Computed values

Li2In2TeSe3 in C2
functional: HSE06
calculated bandgap energy: 2.4 eV

HfFeIrIn in F-43m
functional: PBEsol+SOC
calculated bandgap energy: 0.0 eV

NaCd2GaSeS3 in Cm
functional: rVV10
calculated bandgap energy: 1.3 eV

AlGa2P2Sb in Cm, (100) in-plane biaxial strain of -1%
functional: AM05
calculated bandgap energy: 0.7 eV

beta-erbium dihydride in Fm-3m, (110) in-plane biaxial strain of -1%
functional: r2SCAN
calculated bandgap energy: 0.0 eV

MgCd2SeTe2 in Cm, at a pressure of 8 GPa
functional: DD-r2SCANH
calculated bandgap energy: 2.7 eV

NiAs-type AlAs in P63/mmc, +2% uniaxial strain along [0001]
functional: HSE06
calculated bandgap energy: 0.0 eV
experimental value: unstrained AlAs (F-43m): band gap 2.2 eV (0 K)

SnSi5N8 in Pm
functional: HSE06
calculated bandgap energy: 4.6 eV

In2AlP2As in P-3m1, constrained to the In2AlP2Sb lattice
functional: r2SCAN+rVV10
calculated bandgap energy: 0.0 eV

WGeSi in F222
functional: HSE06
calculated bandgap energy: 0.0 eV

cadmium monosulfide in R3m
functional: MS-B86bl
calculated bandgap energy: 1.5 eV
experimental value: CdS (phase not stated): band gap 2.4 eV (direct, bulk)

beta-Bi2Pd
functional: r2SCAN-L
calculated bandgap energy: 0.0 eV
experimental value: band gap 0 eV (β, a metal, no gap)